r²SCAN+rVV10 predicts that the band of the bend of OH bonded to Si (mixed with the Si-O stretch of OH bonded to Si; motion of the slab's own bonds; the lower in wavenumber of 2 such; 4 modes per cell) at the reacting site before the step Ge-O-H* + HfCl4 → Ge-O-HfCl3* + HCl (earlier: GeCl4 binds at O-H and loses Cl as HCl, then H2O replaces the grafted group's Cl with OH, releasing HCl (three times)) on (101)-oriented alpha-cristobalite SiO2 with 4.9 Q3 Si-OH surface sites per nm² (simulation cell of 1.6 nm²) (remark: such values missed their lab check in r2SCAN+rVV10) has an intensity-weighted mean harmonic frequency of 972 cm-1.